cubic InAs [F$\bar{4}$3m], [111] tensile test under a steady hydrostatic tensile preload of 2 GPa, otherwise free to deform, stress and strain zeroed after preloading by DFT (PBEsol) -> true stress at 15% elongation 7.89 GPa, true stress at 16.2% elongation 7.75 GPa, true stress at 17.5% elongation 7.42 GPa
monoclinic ZrO$_{2}$ [P2$_{1}$/c], chromium-for-zirconium substitution, charge +1, spin 1/2, about C1 symmetry, nucleus: Zr with 7 O at 2.03 to 2.30 Å, 3.13 Å from the atom with the most spin by DD-PBE0 on HSE06 geometries (remark: hardly checked against measurements for such a metal; the isotropic part is numerically unsure by about 3 MHz; the isotropic part lacks core polarization) -> ⁹¹Zr isotropic hyperfine coupling constant -21.6 MHz
Co(EtCp)2 adsorbed on Si-terminated CoSi2(111) precovered with 6.1 Co per nm², A = 1.49 nm² by optB88-vdW//rev-vdW-DF2 (remark: the same calculation in rev-vdW-DF2 missed its lab check on clean surfaces) -> adsorption energy ΔE$_{ads}$ (exothermic negative) -2.09 eV
sapphire (Al$_{2}$O$_{3}$), complex formed by a fluorine-for-oxygen substitution and a hafnium-for-aluminum substitution, lowest-energy configuration for each charge state by DD-r2SCAN (remark: its two charges lie on unlike sites or axes; not checked against measurements) -> ε(0/-1) − E$_{v}$ 7.73 eV, ∂(ε(0/-1) − E$_{VBM}$)/∂P -18 meV/GPa, d[E$_{C}$ − ε(0/-1)]/dP 68 meV/GPa
2H-MoTe$_{2}$ (P63/mmc) with a substitutional Re_Mo density of 2.6×10²⁰ cm⁻³ (2% of the Mo sublattice), bulk, neutral dopants in a periodic supercell, pristine r2SCAN+rVV10 lattice constants, C2v site symmetry, SOC neglected by LAK on r2SCAN+rVV10 geometries (remark: not checked against measurements; another form is close in energy, and other methods may prefer it) -> percentage contribution of rhenium to the conduction band minimum (CBM) 1.6 %, exchange splitting of the conduction band minimum (minority minus majority spin) 0.000 eV
monoclinic HfO2 [P21/c], Ba on Hf's site next to F on O's site, charge 0, spin 1/2, on the O site with 3 Hf at a mean 2.08 Å, about C1 symmetry, nucleus: O with 1 O at 2.04 Å and 4 Hf at 2.13 to 2.76 Å, with the most spin by r2SCAN on HSE06 geometries (remark: this charge is never the stable one) -> ¹⁷O quadrupolar coupling constant C$_{Q}$ -6.99 MHz, atomic spin population (Voronoi partitioning) 0.504 electrons
cubic Al$_{3}$GaP$_{4}$ [P$\bar{4}$3m], zinc-for-gallium substitution, chemically ordered alloy by r2SCAN with HSE06 band edges (remark: a further charge may be stable; this method missed its lab check) -> upper limit of the stable charge-state range 0.00 e, lowest stable charge state -1 e
a-InGaZnO$_{4}$ cooled at a rate of 3 × 10¹² K/s, H atom (neighbours Zn at 1.65 Å (which has 4 O), Ga at 1.65 Å (2 O); nearest O at 2.58 and 2.60 Å) at an O vacancy with one H 2.3 Å away (charge -1; as H on metal; the missing O was bonded to 2 In and 1 Ga; the metals nearest to the vacant site are Ga at 1.4 Å, In at 1.8 Å, In at 2.2 Å, Ga at 3.3 Å and Zn at 3.5 Å) by DFT (r2SCAN) (remark: such values missed their lab check, which had only other elements; a learned potential made the glass; metals trap two of the electrons, and in HSE06 such forms are almost never as stable as charge +1) -> ²H NMR quadrupolar coupling parameter C_Q 0.101 MHz, quadrupole asymmetry parameter η 0.10
amorphous-phase MgAl$_{2}$O$_{4}$, reaction Mg-O + HF → Mg-F + H-O of one molecule with one Mg-O bond, typical-bond average, N = 3 by r2SCAN on r2SCAN+rVV10 geometries (remark: the same calculation in r2SCAN+rVV10 missed its lab check on reaction energies; a learned potential made the glass; the search is unsure in glasses with a metal; many such bonds gave no path) -> reaction energy relative to the gas-phase molecule and the pristine glass (negative = exothermic) -0.69 eV
H-terminated 4H-SiC(0001) (one H per surface Si atom), etch step (*C)3SiH + Cl(g) → (*C)3Si• + HCl(g) (Cl• taking H), in-plane cell area of 0.98 nm² by r2SCAN+rVV10 (remark: not checked against measurements; on the hexagonally stacked one of this polytype's two terraces; without the halogen atom's spin-orbit coupling) -> overall reaction energy (isolated reactants to isolated products) -0.64 eV
rock salt AlN with Ga on 12.5% of the cation sites and La on 12.5% of the cation sites, stress-free, one quasi-random Al36Ga6La6N48 cell by HSE06 on r2SCAN+rVV10 geometries (remark: this method missed its lab check) -> calculated electronic band gap (counting any defect levels) 3.1 eV
Si-site-doped SiGe (F-43m) with 3.7×10²⁰ Mg atoms per cm³ (1.56% of that sublattice), ordered alloy phase, periodic dopants in the neutral charge state, undoped r2SCAN lattice vectors, spin-orbit effects omitted by LAK on r2SCAN geometries (remark: not checked against measurements; its carriers are neither clearly free nor bound; the valence band edge is ill-defined) -> minority-spin VB edge shift (doped − undoped), lowest split level -0.221 eV, spectral weight of the lowest-energy component of the split valence band maximum in the minority-spin channel 48 %, energy of the second-lowest minority-spin VBM-derived level relative to the undoped VBM 0.332 eV, spectral weight of the second-lowest-energy component of the split valence band maximum in the minority-spin channel 50 %
amorphous SiBCN with 8% H (modelled as Si28B24N54C8H10), reaction B-N + CH3OH → B-OCH3 + H-N of one molecule with one B-N bond, at one 1.51 Å bond picked as typical, with the attacked B bonded to 2 N and 1 C, and the leaving N to 1 B and 2 Si at angles of 124° and 140° to the bond, with the molecule beside it, before it reacts by r2SCAN+rVV10 (remark: the glass is a bond-switching model) -> attacked-B Bader charge 2.16 e, Bader charge of the leaving nitrogen -2.26 e, q$_{Bader}$(O of the molecule) -1.20 e, transferred-H Bader charge 0.61 e
amorphous In-Ga-Zn-O (In:Ga:Zn = 1:3:6), Zn atom (bonded to 4 O; 3.46 Å from the defect) at an O vacancy (charge 0; the missing O was bonded to 1 In, 1 Ga and 2 Zn; nearest metals In at 1.6 Å, Ga at 1.9 Å, Zn at 2.1 Å, Zn at 2.1 Å and Zn at 3.5 Å) by LAK on r2SCAN geometries (remark: such values missed their lab check; a learned potential made the glass) -> QCC C_Q for Zn-67 19.1 MHz
glassy SiO_x at x = 1.75 (Si$_{40}$O$_{70}$ structural model), reaction Si-Si + HCl → Si-Cl + H-Si of one molecule with one Si-Si bond, one bond selected for low TS energy, r = 2.35 Å, CN(attacked Si) = 3 O + 1 Si, CN(leaving Si) = 3 O + 1 Si, angles to the bond at the leaving atom 102°, 103° and 132° by rev-vdW-DF2 on r2SCAN+rVV10 geometries (remark: the same calculation in r2SCAN+rVV10 missed its lab check on reaction energies; the glass is a bond-switching model) -> reaction energy relative to the gas-phase molecule and the pristine glass (negative = exothermic) 0.34 eV
Si, complex formed by a substitutional gallium impurity and a substitutional gallium impurity, net spin moment: 1 μB for charge -1, 0 μB for charge -2 by HISS + one-dimensional multiphonon theory with HSE06 coupling (remark: the pair isn't bound at some charges; from an extrapolated curve; other routes probably dominate; such values missed their lab check badly, and real capture can be far faster) -> direct nonradiative multiphonon hole capture cross section at T = 300 K, initial charge state -2 4.1e-24 cm²
amorphous In-Ga-Zn-O (In:Ga:Zn = 1:3:2), O atom (bonded to 2 Ga and 1 Zn; 3.27 Å from the defect) at interstitial H (charge -1; as a hydroxyl; nearest metals Ga at 2.5 Å, Zn at 2.5 Å, Zn at 2.6 Å, Ga at 2.7 Å and In at 2.9 Å) by HSE06 on r2SCAN geometries (remark: such values missed their lab check; a learned potential made the glass; metals trap two of the electrons, and in HSE06 such forms are almost never as stable as charge +1; includes a lasting rearrangement of the glass; the sign means little, as η is near 1) -> C_Q(¹⁷O) -2.49 MHz
GaN, complex formed by a calcium-for-gallium substitution and an iron-for-gallium substitution, charge -1, spin 5/2, about Cs symmetry, nucleus: Ga with 4 N at 1.95 to 1.96 Å, 3.16 Å from the atom with the most spin by DD-PBE0 on HSE06 geometries -> nuclear quadrupole coupling constant (NQCC) of gallium-69 1.34 MHz, atomic spin population (Voronoi partitioning) 0.008 electrons
zinc-blende GeSi [F-43m], Ir on Ge's site, ordered model, neutral, 1 unpaired electron, 1e20 defects/cm³ by r2SCAN + T-matrix and Boltzmann transport (remark: this method missed its lab check; leaves out scattering by the defect's spin or reorientation; the real, disordered material conducts heat much less well) -> mode-averaged phonon-defect scattering rate at 0.5 THz with only the interatomic force constants (IFCs) perturbed 0.11 ns⁻¹, mode-averaged phonon-defect scattering rate at 1 THz with only the interatomic force constants (IFCs) perturbed 2.4 ns⁻¹, mode-averaged phonon-defect scattering rate at 1.5 THz with only the interatomic force constants (IFCs) perturbed 28 ns⁻¹, mode-averaged phonon-defect scattering rate at 2 THz with only the interatomic force constants (IFCs) perturbed 200 ns⁻¹, mode-averaged phonon-defect scattering rate at 3 THz with only the interatomic force constants (IFCs) perturbed 56 ns⁻¹, mode-averaged phonon-defect scattering rate at 4 THz with only the interatomic force constants (IFCs) perturbed 53 ns⁻¹
one H atom on suspended 1H-WS$_{2}$ monolayer with a closest-spaced top–bottom pair of S vacancies, permeation TS by r2SCAN+rVV10 -> distance from the midplane of the sheet 0.00 Å, Bader charge q on the H atom -0.69 e, m_H within the PAW augmentation sphere 0.00 μB, d$_{min}$(guest H–sheet W) 1.78 Å, maximum displacement of the membrane atoms 0.22 Å, host-sheet strain energy E$_{strain}$ 0.60 eV
hexagonal WC [P$\bar{6}$m2], (01$\bar{1}$2) slab, WC prototype, 16.1 Å slab, stepped termination, in-plane cell 5.79 × 5.82 Å, on one of the two slab faces, W atom lying 0.22 Å below the outermost atom by DFT (r2SCAN) (remark: r2SCAN probably overstates the clean faces' magnetism) -> Bader effective charge Q 1.39 e, closest W-C contact 1.893 Å
interstitial H in amorphous In-Hf-Zn oxide (In:Hf:Zn = 3:1:2) by HSE06 (relaxed in HSE06) (remark: a learned potential made the glass; not checked against measurements; the RPA puts such levels lower in energy; some of its traps are shallow in r2SCAN, and may ionise in a larger cell) -> σ[ε(+1/-1)] over samples, each charge at its lowest-energy site 0.19 eV
amorphous In-Ga-Zn-O (In:Ga:Zn = 1:1:2), Ga atom (bonded to 4 O; 3.25 Å from the defect) at an O vacancy holding one H (charge -1; as H on metal; the missing O was bonded to 2 In and 2 Zn; nearest metals Zn at 1.9 Å, In at 2.1 Å, Zn at 2.7 Å, In at 3.0 Å and Ga at 3.2 Å) by HSE06 on r2SCAN geometries (remark: such values missed their lab check; a learned potential made the glass; metals trap two of the electrons, and in HSE06 such forms are almost never as stable as charge +1) -> C_Q (e²qQ/h) of ⁷¹Ga 16.7 MHz
Ga-Zn-O in the amorphous phase (Ga:Zn at. ratio 5:1), Ga atom (bonded to 4 O; to 5 O without the defect; 3.85 Å from the defect) at interstitial H (charge -1; as H on metal; nearest metals Ga at 1.5 Å, Zn at 2.0 Å, Ga at 3.0 Å, Ga at 3.3 Å and Ga at 3.3 Å) by LAK on r2SCAN geometries (remark: such values missed their lab check; a learned potential made the glass; usually not the lowest form at this charge; includes a lasting rearrangement of the glass) -> C_Q (e²qQ/h) of ⁷¹Ga 28.8 MHz